Calculated properties

At the rev-vdW-DF2 level, CH3CHOH on CO/Mo(110) at a precoverage of 10.7 CO/nm² (cell cross-section 1.12 nm^2) (remark: includes a transfer of charge that depends on the cell, and is probably overstated) shows a longest C-H bond length in the adsorbate of 1.11 Å, a r(C–C) within the adsorbate of 1.46 Å, a C–O bond distance in the adsorbate of 1.26 Å and an O–H bond distance in the adsorbate of 1.08 Å.
According to rev-vdW-DF2, CH4 adsorbed on Al/Ru-terminated RuAl(110) has a longest C-H bond length in the adsorbate of 1.12 Å.